* clean Mo(110) surface versus an a-SiO2 surface with 4.1 OH groups per nm², initial uptake of tricarbonyl(trimethylenemethane)ruthenium after the inhibitor pyridine (100 Pa; a layer with a one-molecule gap in each cell wherever it stays), precursor gas at 10 Pa: transition-state theory on rev-vdW-DF2//r2SCAN+rVV10 (no better than guessing on published processes) (remark: this method missed its lab check on sticking probabilities; first steps on ideal surfaces, not a film's selectivity; one patch of a glass that a learned potential made; the reference surface relaxed to a lower form; the slab has a lower form; this approach missed its lab check on selectivity; uptake on Mo(110) is rough) base-10 logarithm of the uptake rate on Mo(110) relative to SiO2 at 150 °C -4.5